First-principles data

V_Ge near the interface of SiO2 on strain-relaxed Si0.25Ge0.75(001) (9.0 Å deep in Si0.25Ge0.75 from interface 2, site coordinated by 3 Ge and 1 Si) was studied in HISS (remark: one site in one model; a nearby site is lower; a lower state of another sort isn't counted; the same calculation in HSE06 missed its lab check), where its thermodynamic charge transition level ε(0/-1) referenced to the Si0.25Ge0.75 valence band maximum equals 0.31 eV.